Simulation summary

## tetragonal Nb14WZn [P4/mmm], neutral W(Nb) defect (site 1 of 5), 32-atom supercell, elemental reference states
r2SCAN+SOC results
remark: doubtful: it includes the strain energy of another functional's geometry
formation energy: 0.0 eV

## tetragonal YMn2Ge2 [I4/mmm], neutral Y(i) defect, 25-atom supercell, elemental reference states
rSCAN results
remark: doubtful: it includes the strain energy of another functional's geometry
formation energy: 4.5 eV

## trigonal SrLaAg2Ge2 [P-3m1], neutral H(i) defect, 24-atom supercell, elemental reference states
BLYP results
remark: doubtful: it includes the strain energy of another functional's geometry
formation energy: -0.2 eV

## monoclinic ordered GeS0.25Se0.75 [Pm], neutral Se(i) defect, 32-atom supercell, elemental reference states
optB88-vdW results
remark: doubtful: it includes the strain energy of another functional's geometry
formation energy: 1.5 eV

## monoclinic RuRh4 [C2/m], neutral V(Rh) defect, supercell of 30 atoms, under rhodium-rich conditions
HSE results
remark: doubtful: it includes the strain energy of another functional's geometry
formation energy: 2.2 eV

## tetragonal V4Cr3Ga [P4/mmm], neutral Vac(Cr) defect (site 1 of 3), 32-atom supercell, elemental reference states
r²SCAN results
formation energy: 2.6 eV

## hexagonal SrPdP [P-6m2], neutral H(i) defect, 24-atom supercell, elemental reference states
r²SCAN results
formation energy: 0.2 eV

## hexagonal MoVS3Te [P-6m2], neutral Vac(S) defect (site 3 of 3), 36-atom supercell, elemental reference states
SevenNet-l3i5 (machine-learned potential) results
remark: doubtful: it includes the strain energy of another functional's geometry
formation energy: 1.1 eV

## trigonal Hg3SeTe2 [P3m1], neutral V(Te) defect (site 1 of 4), 36-atom supercell, elemental reference states
r2SCAN+D3(BJ)-ATM results
remark: doubtful: it includes the strain energy of another functional's geometry
formation energy: 1.3 eV

## rhombohedral Y3Sc2In2N7 [R3m], neutral Y(Sc) defect (site 2 of 2), 42-atom supercell, elemental reference states
PET-OMat-S (machine-learned potential) results
formation energy: 0.2 eV

## monoclinic Ca4LuB3O10 [Cm], neutral V(O) defect (site 5 of 6), 36-atom supercell, elemental reference states
GGA-PBEsol results
formation energy: 6.4 eV

## Mg6ZnGa [Amm2], neutral Zn vacancy, 32-atom cell, from the pure elements
r2SCAN+D4 results
remark: doubtful: it includes the strain energy of another functional's geometry
formation energy: 0.9 eV

## monoclinic Y3Sc5N8 [P2/m], neutral V(N) defect (site 4 of 4), 32-atom supercell, elemental reference states
GGA-PBEsol results
formation energy: 3.3 eV

## trigonal YSc3C2S2 [P3m1], neutral V(Sc) defect (site 3 of 3), 32-atom supercell, elemental reference states
GGA-PBEsol results
formation energy: 7.2 eV

## monoclinic ordered In0.4Ga0.6As [Cm], neutral Ga(i) defect, 30-atom supercell, elemental reference states
mBEEF results
remark: doubtful: it includes the strain energy of another functional's geometry
formation energy: 2.8 eV

## monoclinic Mg2Y3Au3Zn [Cm], neutral V(Au) defect (next to 2 Mg, 6 Y and 1 Zn), 27-atom supercell, elemental reference states
GGA-PBEsol results
remark: doubtful: it relaxed to a cell whose proportions differ from the given one's by over 8%
formation energy: 2.5 eV